Simulation summary

Q: What does HSE12 give for the (001) surface of Nb6Mo5Pt [Immm] (20.3 Å film)?
A: The work function is 4.6 eV.

Task: estimate the vdW-DF3-opt1 result for a (112̄0)-oriented surface of rhombohedral rubidium palladium fluoride RbPdF₆ [No. 166] (d_slab = 7.7 Å).
Answer: work function 8.8 eV

Task: estimate the rVV10 result for a freestanding sheet of trigonal manganese gallium selenide Mn₂Ga₂Se₅ [No. 164] (2-layer-thick film) (remark: not the ground state).
Answer: work function 4.2 eV

Q: What does BLYP give for a (111)-oriented surface of cubic Ni-Cd compound NiCd₃ [No. 221] (d_slab = 9.5 Å)?
A: The work function is 3.7 eV.

Q: What does TM give for the (010) surface of Ba6PN2 [C2/m] (6.2 Å film)?
A: The work function is 2.4 eV.

Task: estimate the PBEsol result for a (110)-oriented slab of Lu-Cd compound LuCd (approximately 13 Å thick, with In on the outermost Cd sites).
Answer: work function 4.0 eV

Q: What does r2SCAN+rVV10 give for the (100) surface of RuPdO4 [Cmmm] (9.5 Å film)?
A: The work function is 6.6 eV.

Task: estimate the v2-sregTM result for a freestanding sheet of rhombohedral hafnium tantalum selenide Hf₂TaSe₆ [No. 148] (3-layer-thick film).
Answer: work function 5.0 eV